DFT results

Within r2SCAN+D3(BJ), Mg12W6O29N in Cm is found to have a highest spin moment of any atom of 0.630 μ_B. GdTlSe2 in R-3m was studied in MGGAC, where its highest spin moment of any atom equals 6.817 μ_B.